First-principles data

According to r²SCAN+rVV10 with HSE06 band edges, the SnS/PtTe2 vdW heterojunction (remark: this method failed a lab check: barrier for holes) has a hole barrier from the lower sheet into the upper of 0.670 eV.
At the r²SCAN+rVV10 with HSE06 band edges level, phosphorene on PtTeS (remark: unreliable, as it has next to no gap; this method failed a lab check: barrier for holes) shows a hole barrier from the lower sheet into the upper of -0.838 eV.
According to r²SCAN+rVV10 with HSE06 band edges, the ZrNCl/InSe vdW heterojunction (remark: this method failed a lab check: barrier for holes) has a hole barrier from the lower sheet into the upper of 0.963 eV.
At the r²SCAN+rVV10 with HSE06 band edges level, ZrSe2 on MoTeS (remark: this method failed a lab check: barrier for holes) shows a hole barrier from the lower sheet into the upper of -0.246 eV.
At the r²SCAN+rVV10 with HSE06 band edges level, the PtSeTe/WTe2 vdW heterojunction (remark: this method failed a lab check: barrier for holes) shows a hole barrier from the lower sheet into the upper of 0.0300 eV.
According to r²SCAN+rVV10 with HSE06 band edges, the YOBr/arsenene vdW heterojunction (remark: this method failed a lab check: barrier for holes) has a hole barrier from the lower sheet into the upper of 2.40 eV.
According to r²SCAN+rVV10 with HSE06 band edges, the YOI/InSe vdW heterojunction (remark: this method failed a lab check: barrier for holes) has a hole barrier from the lower sheet into the upper of 0.405 eV.
At the r²SCAN+rVV10 with HSE06 band edges level, PtSSe on phosphorene (remark: this method failed a lab check: barrier for holes) shows a hole barrier from the lower sheet into the upper of 0.583 eV.
At the r²SCAN+rVV10 with HSE06 band edges level, the MgBr2/SbI3 vdW heterojunction (remark: this method failed a lab check: barrier for holes) shows a hole barrier from the lower sheet into the upper of 1.60 eV.
At the r²SCAN+rVV10 with HSE06 band edges level, the ZrNCl/HfNBr vdW heterojunction (remark: this method failed a lab check: barrier for holes) shows a hole barrier from the lower sheet into the upper of 0.424 eV.
According to r²SCAN+rVV10 with HSE06 band edges, SnSe2 on MoTe2 (remark: unreliable, as it has next to no gap; this method failed a lab check: barrier for holes) has a hole barrier from the lower sheet into the upper of 1.24 eV.
At the r²SCAN+rVV10 with HSE06 band edges level, the MgCl2/Sb2Te3 vdW heterojunction (remark: this method failed a lab check: barrier for holes) shows a hole barrier from the lower sheet into the upper of 4.05 eV.
According to r²SCAN+rVV10 with HSE06 band edges, WSeTe on PbI2 (remark: this method failed a lab check: barrier for holes) has a hole barrier from the lower sheet into the upper of -2.13 eV.
According to r²SCAN+rVV10 with HSE06 band edges, the Ca(OH)2/MoTeS vdW heterojunction (remark: this method failed a lab check: barrier for holes) has a hole barrier from the lower sheet into the upper of -0.0632 eV.
At the r²SCAN+rVV10 with HSE06 band edges level, the WSeTe/ZrSeS vdW heterojunction (remark: unreliable, as it has next to no gap; this method failed a lab check: barrier for holes) shows a hole barrier from the lower sheet into the upper of -1.27 eV.
According to r²SCAN+rVV10 with HSE06 band edges, the PtTeSe/PtSe2 vdW heterojunction (remark: this method failed a lab check: barrier for holes) has a hole barrier from the lower sheet into the upper of -0.276 eV.
According to r²SCAN+rVV10 with HSE06 band edges, the PdS2/MoSSe vdW heterojunction (remark: this method failed a lab check: barrier for holes) has a hole barrier from the lower sheet into the upper of 0.614 eV.
At the r²SCAN+rVV10 with HSE06 band edges level, LaOI on PtO2 (remark: this method failed a lab check: barrier for holes) shows a hole barrier from the lower sheet into the upper of -1.20 eV.
According to r²SCAN+rVV10 with HSE06 band edges, the W0.75Mo0.25S2/PtTeS vdW heterojunction (remark: this method failed a lab check: barrier for holes) has a hole barrier from the lower sheet into the upper of -0.466 eV.
According to r²SCAN+rVV10 with HSE06 band edges, the BiOCl/W0.75Mo0.25S2 vdW heterojunction (remark: this method failed a lab check: barrier for holes) has a hole barrier from the lower sheet into the upper of 2.22 eV.
According to r²SCAN+rVV10 with HSE06 band edges, the MoSe2/In2Se3-tet vdW heterojunction (remark: this method failed a lab check: barrier for holes) has a hole barrier from the lower sheet into the upper of 0.124 eV.
According to r²SCAN+rVV10 with HSE06 band edges, the PtSTe/WSeTe vdW heterojunction (remark: this method failed a lab check: barrier for holes) has a hole barrier from the lower sheet into the upper of 0.233 eV.
At the r²SCAN+rVV10 with HSE06 band edges level, MoTeSe on MoS2 (remark: this method failed a lab check: barrier for holes) shows a hole barrier from the lower sheet into the upper of -0.460 eV.
According to r²SCAN+rVV10 with HSE06 band edges, the In2Se3-oct/SnSb2Te4 vdW heterojunction (remark: unreliable, as it has next to no gap; this method failed a lab check: barrier for holes) has a hole barrier from the lower sheet into the upper of 1.69 eV.